## ScPd2Hg (Fm-3m)
DFT (r2SCAN) results
calculated band gap: 0.0 eV

## Li2SiS3 (Cmc21)
hybrid DFT (HSE06) results
calculated band gap: 4.1 eV